- In3GaSe3S, neutral missing Se atom (site 3 of 3) in a sheet, 32-atom simulation cell: r2SCAN+D3(BJ)-ATM calculated max. energy gap near EF 1.435 eV, calculated HOMO-LUMO gap 1.435 eV
- AsP3 (space group Pm), 2D form, 2L: HSE06+D3(BJ) (remark: doubtful) electron affinity χ 3.92 eV
- zinc indium selenide, 2D form: hybrid DFT (HSE06) (remark: doubtful) valence band maximum below the vacuum level 6.85 eV
- TiIrZnGa (space group F-43m): hybrid DFT (HSE06) calculated smallest direct gap 1.108 eV